Calculated properties

TiZn2Cu4GeS8 in Pm by M05-2X -> median optical transition energy 9.569 eV